Ge4SSe2Te (R3m), Cl substituting for Se (site 1 of 2), 1 in 8 by PET-OMat-S (machine-learned potential) => substitution energy E_sub -0.23 eV
Ti5Al2C3 MAX phase, point defect Mg_{Ti} (site 1 of 3), 1 in 20 by r2SCAN (remark: doubtful: it includes the strain energy of another functional's geometry) => substitution energy E_sub 3.53 eV